Computed values

1. cubic AlCNi3 (Pm-3m): MACE-MPA-0 (machine-learned potential) E_f -0.2 eV per atom